First-principles data

compound & case & method & remark & intrinsic coercive field from the maximum slope of the switching path, forward [MV/cm] & intrinsic switching field from the maximum slope of the energy path, backward [MV/cm] \\
\hline
polar o-ZrO2 with 6.25% of the cations replaced by Ti & (111)-oriented film at +1% epitaxial strain, biaxial, one Zr30Ti2O64 special quasirandom structure, uniform switching in which polar layers become spacers and vice versa & r²SCAN & the same calculation in r2SCAN+rVV10 missed its lab check; real films switch at far lower fields & 7.9 & 8.0 \\